Q: What does DFT-LDA give for the (010) surface plane of CoPtGeSi (Pmc21) (12.1 Å film) (remark: doubtful: it includes the strain energy of another functional's geometry)?
A: The surface energy is 2.1 J/m².

Task: estimate the PET-OMat-S (machine-learned potential) result for the (10-10) surface of TiTaAlC (P-3m1) (5.3 Å film).
Answer: surface energy 2.5 J/m²

Q: What does GGA-PBE give for the (110) surface plane of bcc Fe (Im-3m) (5.9 Å film) (remark: doubtful: it includes the strain energy of another functional's geometry)?
A: The surface energy is 2.5 J/m².
Experimentally, Fe (bcc, Im-3m) has a mean surface energy of 2.1 J/m².

Q: What does MACE-MPA-0 (machine-learned potential) give for the (100) surface of rutile MoO2 (P42/mnm) (11.7 Å film)?
A: The surface energy is 1.1 J/m².

Q: What does MACE-MPA-0 (machine-learned potential) give for the (100) surface plane of Ca2CuO2Cl2 (I4/mmm) (3.8 Å film)?
A: The surface energy is 0.6 J/m².

Q: What does GGA-PBEsol give for the (110) surface of vacancy-ordered double perovskite Cs2SnCl6 (Fm-3m) (11.0 Å film)?
A: The surface energy is 0.1 J/m².

Q: What does GGA-PBEsol give for the (11-20) surface of L11 NiCu (R-3m) (7.4 Å film)?
A: The surface energy is 2.4 J/m².

Q: What does MACE-MPA-0 (machine-learned potential) give for the (010) surface plane of Co4HfZrSi4 (C2/m) (5.6 Å film)?
A: The surface energy is 2.4 J/m².

Q: What does optB88-vdW give for the (100) surface plane of BaSi (Cmcm) (5.0 Å film) (remark: doubtful: it includes the strain energy of another functional's geometry)?
A: The surface energy is 1.0 J/m².

Q: What does PET-MAD-S 1.6 (machine-learned potential) give for the (101) surface of gamma-SnF2 (P41212) (8.6 Å film)?
A: The surface energy is 0.1 J/m².

Q: What does MACE-MPA-0 (machine-learned potential) give for the (100) surface plane of Ni2GeSi (Pmn21) (10.2 Å film)?
A: The surface energy is 1.6 J/m².

Task: estimate the PET-OMat-S (machine-learned potential) result for the (010) surface plane of TaNbC2 (C2/m) (6.3 Å film).
Answer: surface energy 2.9 J/m²

Q: What does PET-MAD-S 1.6 (machine-learned potential) give for the (010) surface plane of Ge5S2Te3 (Cm) (8.0 Å film)?
A: The surface energy is 0.3 J/m².

Q: What does GGA-PBEsol give for the (100) surface plane of Pd2GeSi (Pmn21) (5.1 Å film)?
A: The surface energy is 1.4 J/m².

Q: What does SevenNet-l3i5 (machine-learned potential) give for the (110) surface plane of PbSn4Se5 (I4/mmm) (6.0 Å film)?
A: The surface energy is 0.1 J/m².

Q: What does CHGNet 0.3.0 (machine-learned potential) give for the (010) surface plane of PtSi2C2Sn (Imm2) (4.8 Å film)?
A: The surface energy is 1.3 J/m².

Task: estimate the SevenNet-0 (machine-learned potential) result for the (100) surface of KLaTiO4 (P4/nmm) (9.5 Å film).
Answer: surface energy 0.7 J/m²

Q: What does rigid-ion Morse (force field) give for the (001) surface plane of ScAlO3 perovskite (Pnma) (9.8 Å film)?
A: The surface energy is 2.3 J/m².

Q: What does PBE+D3 give for the (010) surface plane of Ga2AlAs3 (Imm2) (18.3 Å film) (remark: doubtful: it includes the strain energy of another functional's geometry)?
A: The surface energy is 0.7 J/m².

Task: estimate the GGA-PBE result for the (110) surface of NiFe (P4mm) (3.5 Å film).
Answer: surface energy 2.3 J/m²

Q: What does CHGNet 0.3.0 (machine-learned potential) give for the (11-20) surface plane of PdAu (R-3m) (4.3 Å film)?
A: The surface energy is 0.9 J/m².

Q: What does r2SCAN+D3(BJ)-ATM give for the (110) surface plane of Sc3InN4 (P4/mmm) (4.6 Å film)?
A: The surface energy is 1.4 J/m².

Task: estimate the PET-OMAD-S (machine-learned potential) result for the (100) surface of ScInGaN3 (P21/m) (5.6 Å film).
Answer: surface energy 2.4 J/m²

Q: What does GGA-PBE give for the (001) surface plane of δ′-Ti2N (I41/amd) (11.0 Å film) (remark: doubtful: it includes the strain energy of another functional's geometry)?
A: The surface energy is 1.9 J/m².